## LaFI2, substitutional Bi on the La site in a sheet, sublattice concentration 1/9
DFT-LDA results
remark: doubtful: it includes the strain energy of another functional's geometry
substitutional energy: 5.4 eV

## NbK2FrO4 (100) [I-42m], 16.2 Å thin film
mBEEF results
remark: doubtful: it includes the strain energy of another functional's geometry
surface energy: 0.4 J/m^2

## PdLi2Br6 [P-31m], 2D form, 1 monolayer
HSE06+D3 results
calculated lowest direct band-gap energy E_dir: 2.422 eV

## ZnAl11Fe16Ge4 [I4mm]
DFT (PBEsol) results
density of electronic states g(E) within roughly 0.4 eV on either side of the Fermi level: 1.026 states/eV per atom
DOS spin polarization near E_F: -44.92 %
largest local spin magnetic moment μ_spin: 0.908 Bohr magnetons

## Al2Pt5Mg [I4/mmm]
EAM (force field) results
remark: doubtful: it relaxed to a cell whose proportions differ from the given one's by over 8%
lowest zone-centre optic mode frequency (negative when imaginary): 65.59 cm^-1

## GaCoRhFe (110) [F-43m], 4.1 Å thin film
r2SCAN meta-GGA results
remark: doubtful
DOS spin polarization near E_F: -26.70 %

## BiLa2S (11-20) [R-3m], 10.9 Å thin film
HSE06 hybrid DFT results
E_vac − E_F: 3.0 eV

## PdCr2Te6 [P-31m], 2D form, 2-layer slab
r2SCAN+rVV10 results
density of electronic states g(E) within roughly 0.2 eV on either side of the Fermi level: 0.356 states/eV per atom
DOS spin polarization near E_F: 14.27 %
largest local spin magnetic moment μ_spin: 3.076 Bohr magnetons

## SnSi3C2Ge2 [P3m1], neutral Si-site vacancy (site 6 of 6), 48-site supercell, all Δμ = 0 relative to the elemental phases
HSE06 hybrid DFT results
remark: doubtful: it includes the strain energy of another functional's geometry
formation energy E_f: 2.1 eV

## BiY6O12 [R-3]
DFT (PBEsol) results
density of electronic states g(E) within roughly 0.4 eV on either side of the Fermi level: 0.577 states/eV per atom

## Pd10ZnCuBi2 [I4/mmm]
PET-OMat-S (machine-learned potential) results
Hill shear modulus: 38.95 GPa
Hill Young's modulus E_H: 105.9 GPa
max. Γ phonon freq. (computed cell): 219.5 cm^-1
enthalpy of mixing ΔH_mix from the P4/mmm end members Pd5ZnBi and Pd5CuBi: 2.029 meV/atom
Hill-averaged Poisson ratio: 0.359
v_L (polycrystal): 4.020 km/s

## CoIr2 (110) [I4/mmm], 9.4 Å thin film
DFT (PBEsol) results
magnetization M: 0.3 Bohr magnetons per atom

## MgMnPd14 [P4/mmm], neutral Pd vacancy (site 5 of 5), 32-atom cell
DFT (PBEsol) results
remark: doubtful
total magnetic moment per cell: 10.41 Bohr magnetons

## La8Ge5Sn [I-4], neutral Ge interstitial, calculated in a cell of 28 atoms
HSE03 results
density of electronic states g(E) within roughly 0.4 eV on either side of the Fermi level: 0.400 states/eV per atom

## alpha-Cs2CdI4 [P21/m], In substituting for Cd, 1 in 4
r2SCAN meta-GGA results
total magnetic moment per cell: 1 Bohr magnetons
largest local spin magnetic moment μ_spin: 0.288 Bohr magnetons

## Sn4Si3Ge5 [Cm]
HSE06 hybrid DFT results
ΔE_f: 0.1 eV/atom

## Mn2SSe2 [R-3m], 2D form, 1 monolayer
rVV10 results
ΔE_f: -0.4 eV/atom

## nickel diselenide [P-3m1], 2D form, 5-layer slab
DFT-LDA results
density of electronic states g(E) within roughly 0.2 eV on either side of the Fermi level: 0.471 states/eV per atom

## Mg2AgGeTe4 [I-42m], neutral Mg interstitial, 32-atom cell, from the pure elements
OFR2 results
remark: doubtful: it includes the strain energy of another functional's geometry
formation energy E_f: -1.4 eV

## Cu2LiKCl4 [I222]
HSE06 hybrid DFT results
remark: doubtful: two programs disagree under PBEsol
minimum distance between any two atoms: 2.149 Å

## Cd4Zn2S5Se [P1]
HSE06 hybrid DFT results
density ρ: 4.722 g/cm^3
mean NN distance: 2.433 Å
cell length a: 5.765 Å
lattice parameter b: 5.796 Å
lattice constant c: 9.091 Å
Zn–neighbour distance averaged over the 4 closest atoms: 2.380 Å

## Co3AuN [Pm-3m]
HSE06 hybrid DFT results
magnetization M: 1.1 Bohr magnetons per atom

## Cu2PtCo (100) [I4/mmm], 7.3 Å thin film
DFT (PBEsol) results
E_vac − E_F: 4.9 eV

## W5Nb2Ta3 (110) [P2/m], 7.1 Å thin film
r2SCAN+SOC results
remark: doubtful
density of electronic states g(E) within roughly 0.2 eV on either side of the Fermi level: 0.869 states/eV per atom

## Zn4ScLa [F-43m], neutral Zn-site vacancy, 24-site supercell, all Δμ = 0 relative to the elemental phases
DFT-LDA results
remark: doubtful: it includes the strain energy of another functional's geometry
formation energy E_f: 1.5 eV

## Bi2Al2Pt4ZrHf3 [C2]
r2SCAN meta-GGA results
harmonic mean of the directional hole effective masses: 0.508 m_e
enthalpy of mixing ΔH_mix from the I-42d end members Zr2Pt2AlBi and Hf2Pt2AlBi: -0.169 meV/atom

## WTa2CN2 [P1], neutral W-site vacancy, 36-site supercell, all Δμ = 0 relative to the elemental phases
PET-MAD-S 1.6 (machine-learned potential) results
formation energy E_f: 2.6 eV

## NbRu3Si2 [P4/mmm]
HSE06 hybrid DFT results
remark: doubtful
density of electronic states g(E) within roughly 0.4 eV on either side of the Fermi level: 0.378 states/eV per atom

## Sn2Ni9Sb [P4/mmm], substitutional Au on the Ni site (site 4 of 4), sublattice concentration 1/36
DFT (PBEsol) results
density of electronic states g(E) within roughly 0.4 eV on either side of the Fermi level: 0.606 states/eV per atom

## AuZr2Ge2 (100) [P4/mbm], 10.2 Å thin film
r2SCAN+SOC results
density of electronic states g(E) within roughly 0.2 eV on either side of the Fermi level: 0.632 states/eV per atom

## TlLa2NaSe2S2 [P2/m]
PET-OMat-S (machine-learned potential) results
polycrystalline shear wave velocity: 1.955 km/s
Debye temperature derived from elastic moduli: 208.7 K

## GaCuPdIr [F-43m]
r2SCAN meta-GGA results
cell length a: 5.995 Å